DFT results

r²SCAN predicts that ZnSc2S4 (Fd-3m) has a volume of 20.6 Å³/atom.
r²SCAN gives Sc4ZnS2 (Cmcm) a spread of the superconducting gap over the Fermi surface in r2SCAN, with any correction for spin-orbit coupling of 33 %, a London penetration depth without defects in r2SCAN, with any correction for spin-orbit coupling of 93 nm, a coherence length without defects in r2SCAN, with any correction for spin-orbit coupling of 198 nm, a product of λ and the phonons' mean square energy in r2SCAN, with any correction for spin-orbit coupling of 233 meV², a logarithmic mean energy of the phonons that couple in r2SCAN, with any correction for spin-orbit coupling of 16.6 meV and a thermodynamic critical field at 0 K of 14 mT.
r²SCAN gives NiPdTe (P4/nmm) a width of the hyperbolic range of photon energy of 0.00 eV, a chroma C* of 7.1, a lightness L* of 72, a redness a* of 7, a yellowness b* of 1 and a least plasma energy over polarisations of 4.12 eV.
r²SCAN gives Fe2Pd5 (I4/mmm) a bulk modulus of 179 GPa.
r²SCAN gives Li5MgIn2 (R-3m) a volume of 18.5 Å³/atom.
r²SCAN predicts that L21 Pd2MnGe has a volume of 14.8 Å³/atom.
r²SCAN predicts that Y3Ag2Ga9 (Immm) has a shear modulus of 37 GPa and a Young's modulus of 97 GPa.
r²SCAN gives Ca3Ga3Sn2O12 (Ia-3d) a shear modulus of 51 GPa and a Young's modulus of 134 GPa.